DFT results

We ran harmonic transition-state theory on RPBE//rev-vdW-DF2 on OC(O)CFO* dissociation to OC(O)CO* + F* at the (111) surface of copper and found that its 200 °C forward rate constant, log10(k/s⁻¹) is -3.2, its 300 °C forward rate constant, log10(k/s⁻¹) is -0.5, its 400 °C forward rate constant, log10(k/s⁻¹) is 1.5 and its log10 of the site-normalized backward rate constant in s⁻¹ at unit coverages, 300 °C is 7.9.

We ran harmonic transition-state theory on r2SCAN+rVV10//rev-vdW-DF2 on the reaction Al(N(CH3)2)F* → AlF* + N(CH3)2* on Al/Ni-terminated NiAl(110) (remark: the same calculation in rev-vdW-DF2 missed its lab check on barriers) and found that its 200 °C forward rate constant, log10(k/s⁻¹) is 1.5, its 300 °C forward rate constant, log10(k/s⁻¹) is 3.4, its 400 °C forward rate constant, log10(k/s⁻¹) is 4.8 and its log10 of the site-normalized backward rate constant in s⁻¹ at unit coverages, 300 °C is 11.2.

When the gas-phase reaction Si(CH3)2(N(CH3)2)2 + SiH3OH → Si(CH3)2(OSiH3)(N(CH3)2) + HN(CH3)2 (second reactant: a molecular model of a lone silanol, in its smallest model; surface modeled: silica) is calculated with PBE0-D3(BJ)//ωB97X-D3(BJ) (remark: not checked against measurements), the Δ_rH(298 K) is -64.1 kJ/mol.

We ran ωB97M-V//ωB97X-D3(BJ) on the gas-phase dissociation HfCp2Br⁺ → HfCpBr + Cp⁺ (remark: not checked against measurements; a ground state's spin is unsure; spin-contaminated) and found that its dissociation energy at 0 K is 6.98 eV.

When As2Cu4Sr (space group R-3m) (r2SCAN lattice parameters and atomic positions) is calculated with DFT (PBEsol), the ballistic conductance per unit area across the (0001) plane is 0.243 ×10¹⁵ S/m², the ballistic conductance per unit area across the (10-10) plane is 0.307 ×10¹⁵ S/m², the ballistic conductance per unit area across the (11-20) plane is 0.299 ×10¹⁵ S/m² and the ballistic conductance per unit area across the (10-11) plane is 0.312 ×10¹⁵ S/m².

We ran ωB97M-V/SMD//B3LYP-D4 on the aqueous cleavage of the Si-N bond of Si(NH2)3-NHCH3 (a cluster model of SiCN) by HF with H3O⁺ (3 further explicit waters, etchant at 1 mol/L, its parts already together, associative path) (remark: this method missed its lab check) and found that its electronic energy of INT3 (adduct) relative to the separated reactants is -214.8 kJ/mol, its electronic energy of the fourth transition state relative to the separated reactants (Si-F forms) is -177.8 kJ/mol, its electronic energy ΔE of the fourth reaction intermediate (adduct) referenced to infinitely separated reactants is -260.1 kJ/mol, its electronic energy of the fifth saddle point (breaking of the silicon–nitrogen bond) measured from the separated-reactant limit is -209.5 kJ/mol and its product complex (PC) electronic energy relative to infinitely separated reactants is -304.6 kJ/mol.

When an O atom (neighbours Ga at 1.87 Å (which has 4 O), Ga at 1.90 Å (3 O), In at 2.17 Å (6 O); 3.35 Å from the defect) at an O vacancy holding one H (charge 0; as H on metal; the missing O was bonded to 2 Ga and 1 Zn; nearest metals Ga at 1.7 Å, Ga at 2.0 Å, Zn at 2.2 Å, Ga at 3.3 Å and Ga at 3.3 Å) in a-InGaZnO (In:Ga:Zn = 1:4:1) is calculated with r2SCAN meta-GGA (remark: not checked against measurements; a learned potential made the glass; it may ionize in a larger cell; this form is never the stable one in HSE06), the ¹⁷O isotropic hyperfine coupling constant is -101 MHz, the smallest-magnitude ¹⁷O A-tensor principal component is -87.0 MHz, the ¹⁷O hyperfine coupling A_yy (intermediate-magnitude principal value) is -88.0 MHz and the principal ¹⁷O HFCC (largest in magnitude) is -126 MHz.

When a Si vacancy in hafnium silicate (space group I4_1/amd) (net magnetization 2 μB (q = 0), 1 μB (q = -1)) is calculated with HSE06 + one-dimensional multiphonon theory (remark: the same atoms are lower as another defect; from an extrapolated curve; other routes probably dominate; such values missed their lab check badly, and real capture can be far faster), the σ_p(T = 300 K) for direct multiphonon capture of a hole at a defect of charge -1 is 1.5e-16 cm², the σ_p(T = 150 K) for direct multiphonon capture of a hole at a defect of charge -1 is 1.2e-16 cm², the σ_p(T = 450 K) for direct multiphonon capture of a hole at a defect of charge -1 is 2.5e-16 cm², the direct multiphonon hole capture coefficient at 300 K for the defect in charge state -1 is 9.2e-10 cm³/s and the E_a(σ_p) near 300 K, q = -1 before capture is 0.03 eV.

When HBr/aminated m-HfO2(001) (3.8 μ-NH2 and 3.8 μ-OH per nm²) (molecularly adsorbed at 0.95 per nm²) is calculated with r2SCAN+rVV10 (remark: the surface is metastable, as it has a lower form; at best metastable, as a reacted form is lower in r2SCAN+rVV10), the total Bader charge summed over the adsorbate atoms, net of nuclear charge is 0.02 e and the ΔE_vac on adsorption is -0.17 eV.

We ran r2SCAN+rVV10 on the reaction O-H* + (O)2SiCl2* → (O)3SiCl* + HCl (later ligand exchange; following O-H* + SiCl4 → O-SiCl3* + HCl and then O-H* + O-SiCl3* → (O)2SiCl2* + HCl; the grafted Si is bonded to two O of the surface) on amorphous SiO2 with 4.1 OH/nm² (slab model with a 1.45 nm² lateral cell) (remark: one patch of a glass that a learned potential made) and found that its ZPE contribution to the activation energy is -0.10 eV.

We ran ωB97M(2)//PBE0-D3(BJ) on the gas-phase reaction Zr2F8 → 2 ZrF4 (remark: not checked against measurements) and found that its reaction enthalpy for dissociation at 298 K is 97.4 kJ/mol.

We ran B2GP-PLYP-D3(BJ)//ωB97X-D3(BJ) on the gas-phase dissociative ionization e⁻ + SiHMe2 → SiMe2 + H⁺ + 2 e⁻ (remark: not checked against measurements) and found that its thermochemical threshold at 0 K is 16.39 eV.